Calculated properties

| formula | space group | case | functional | remark | substitution energy [eV] |
|---|---|---|---|---|---|
| CaLaCuSe2Te | Cmcm, No. 63 | Cl_Te center, 1 in 6 | DFT-HSE06 | doubtful: it includes the strain energy of another functional's geometry | 0.16 |
| LiP | P2_1/c, No. 14 | Na_Li center (9-fold site), 1 in 32 | DFT-HSE06 | - | 0.61 |
| LiO | P42/mnm | Mg substituting for Li, 1 in 16 | LAK | doubtful: it includes the strain energy of another functional's geometry | -1.21 |
| CaCu2O3 | Pmmn, No. 59 | K_Ca center, 1 in 8 | DFT-PBEsol | - | 3.55 |
| Sr2Zn4In3Ge | C222, No. 21 | Hg_Zn center (site 2 of 3), 1 in 12 | DFT-PBEsol | - | -0.17 |
| BaPdZn2 | Cmcm, No. 63 | Pt_Pd center, 1 in 8 | SevenNet-0 (machine-learned potential) | doubtful: it relaxed to a cell whose proportions differ from the given one's by over 8% | -0.40 |
| ScBiS3 | P2_1/m, No. 11 | Sb_S center (next to 3 Bi), 1 in 24 | DFT-PBEsol | - | 1.76 |
| NiAs-type TiSe | - | Pt_Ti center, 1 in 18 | DFT-PBEsol | - | 3.04 |
| GaAl4P4As | I-4, No. 82 | Sb_P center, 1 in 16 | r2SCAN+D3(BJ)-ATM+SOC | doubtful: it includes the strain energy of another functional's geometry | 1.31 |
| anti-bixbyite Zn3N2 | - | As_N center (site 2 of 2), 1 in 16 | PET-OMat-S (machine-learned potential) | - | 0.80 |
| RuFeTe4 | P2/m | I substituting for Te (3-fold site), 1 in 16 | WC | doubtful: it includes the strain energy of another functional's geometry | 0.89 |
| Ag3CuF8 | R-3m | Cd substituting for Cu, 1 in 4 | DFT-PBEsol | doubtful | -1.31 |